{"formula": "Ba3IrO7", "sg": "P4/mbm, no. 127", "case": "Mössbauer hyperfine parameters of 193Ir", "xc": "r²SCAN", "isomer shift against Ir metal (Ir) [mm/s]": 2.32}
{"formula": "YIr3Ge2", "sg": "P6/mmm, no. 191", "case": "Mössbauer hyperfine parameters of 193Ir", "xc": "r²SCAN", "isomer shift against Ir metal (Ir) [mm/s]": -0.63}
{"formula": "MgIrAuZn", "sg": "Pmmm, no. 47", "case": "Mössbauer hyperfine parameters of 193Ir", "xc": "r²SCAN", "isomer shift against Ir metal (Ir) [mm/s]": -1.11}
{"formula": "ordered LiTa0.5Nb0.5IrAl", "sg": "P-4m2, no. 115", "case": "Mössbauer hyperfine parameters of 193Ir", "xc": "r²SCAN", "isomer shift against Ir metal (Ir) [mm/s]": 1.52}